Calculated properties

Q: What does r2SCAN+rVV10, Reuss's bound at 300 K give for 2H-LiTaSe$_2$?
A: The r2SCAN Reuss-averaged bulk modulus at 300 K is 72.6 GPa.

Task: estimate the r2SCAN+rVV10 result for Ge4 S1 Te3 (space group R$\bar{3}$m, no. 166).
Answer: formation energy per atom -0.10 eV atom⁻¹

Task: estimate the G0W0 with spin-orbit coupling result for O6 Te2 Th1 (space group P2$_1$/c, no. 14).
Answer: calculated bandgap 5.17 eV

Q: What does anisotropic Eliashberg theory in r2SCAN give for Ca3 Mg1 O1 (space group Pm$\bar{3}$m, no. 221)?
A: The anisotropic Migdal–Eliashberg critical temperature T$_c$ (r²SCAN, SOC-corrected where applicable) is 0.0 K.